- As dangling bond (backed by one As, one Ga and one In) with added SH near the interface of Al2O3 on As-terminated In0.5Ga0.5As(001), 1.3 Å from interface 2 on the In0.5Ga0.5As side, bottom As-terminated In0.5Ga0.5As(001) surface in contact with Al2O3: TASK (remark: one site in one model; shallow levels aren't counted; a lower structure may be missing; the passivant also bonds to other atoms; the passivant doesn't stay bonded at the defect; the defect moves or rebonds away from this site; a nearby site is lower; a lower state of another sort isn't counted; its depth differs with its charge) stable charge with the Fermi level at the VBM of In0.5Ga0.5As 0.00 e, stable charge with the Fermi level at the CBM of In0.5Ga0.5As -2 e